First-principles data

Cu2SnTe3 [Imm2], under 1.5 GPa pressure | PBEsol | volume: 27.2 Å³/atom
GeTe2 [Pbcn] | MACE-MPA-0 (machine-learned potential) | formation energy: 0.00 eV/atom
Hf3ZrCN3 [Pmm2] | PET-OMAD-S (machine-learned potential) | formation energy: -1.76 eV/atom
c-Zr3N4, biaxially strained by +2% in the (001) plane | HSE06 | theoretical band gap: 1.46 eV; vs measured: unstrained Zr3N4 (cubic (c-Zr3N4), I-43d): band gap 1.6 eV